DFT results

Formula  Symmetry  Theory  Energy of mixing from LiTaO3 and LiNbO3 in the R3c structure [meV/atom]
Li2TaNbO6  R3  DFT-PBEsol  1.488